Computed values

compound & space group & system & theory & ΔE_sub [eV] \\
\hline
Pd2SnP & Pnma & P-site As (As_{P}), on 1 of 8 sublattice sites & GGA-PBEsol & 0.16 \\
Rh4NiZnIn2 & P4/mmm & Hg substituting for Zn, 1 in 4 & PET-OMat-S (machine-learned potential) & 1.34 \\